DFT results

At the rev-vdW-DF2 level, the Ir(111) surface step HCOOH(a) → HCOO(a) + H(a) (1.9 MeCp/nm² preadsorbed) (1.61 nm² cell) (remark: this method missed its lab check on clean surfaces' barriers; the clean surface's cell may differ in width) shows a ΔΔE_TS (covered − clean, each vs. gas phase) of -0.11 eV.
At the RPBE//rev-vdW-DF2 level, the reaction Rh(Me-amd)(CO)2* → Rh(Me-amd)(CO)* + CO* on Rh(111) precovered with 11.4 Al per nm² (1.57 nm² cell, Me-amd: N,N'-dimethylacetamidinate) (remark: the layer has a lower arrangement that the search missed; the barrier may be far too high, as the path may not begin at the reactant's lowest pose; the surface itself rearranges; the search may have missed a lower arrangement of the layer; only an estimate, as no saddle converged; it binds differently on the clean surface) shows a ΔΔE_TS (covered − clean, each vs. gas phase) of -0.45 eV.
According to RPBE//rev-vdW-DF2, Mo(C6H6)(CO)3* → Mo(CO)3* + C6H6* on CO-precovered Mo(110) (9.1 CO/nm²) (1.75 nm² cell) (remark: only an estimate, as no saddle converged; the clean surface's value is doubtful) has a ΔΔE_TS (covered − clean, each vs. gas phase) of 6.59 eV.
At the rev-vdW-DF2 level, the reaction Ru(cymene)(chd)* + O* → Ru(cyclo[C(C(CH3)2)CHCHC(CH3)CHCH])(chd)* + OH* on Ru(0001) precovered with 7.5 O per nm² (1.59 nm² cell, chd: 1,3-cyclohexadiene, cymene: p-cymene) (remark: this method missed its lab check on clean surfaces' barriers; it binds differently on the clean surface; the clean surface's cell may differ in width) shows a ΔΔE_TS (covered − clean, each vs. gas phase) of 0.76 eV.
According to RPBE//rev-vdW-DF2, SiHCl$_3$* → SiHCl$_2$* + Cl* on Ni/Si-terminated NiSi(111) with 1.3 iPr-amd per nm² (1.54 nm² cell, iPr-amd: N,N'-diisopropylacetamidinate) (remark: a lower path, on which other bonds change too, may exist; the clean surface was searched harder than the layer; the clean surface's cell may differ in width) has a ΔΔE_TS (covered − clean, each vs. gas phase) of 1.11 eV.
According to rev-vdW-DF2, the reaction SiH3N(CH3)2* → SiH2N(CH3)2* + H* on Si-terminated Mo3Si(110) precovered with 5.9 I per nm² (1.35 nm² cell) (remark: this method missed its lab check on clean surfaces' barriers; the layer rearranges into a higher form than its reference, and a lower one may exist; getting through the layer probably has a higher barrier; it binds differently on the clean surface) has a ΔΔE_TS (covered − clean, each vs. gas phase) of 2.69 eV.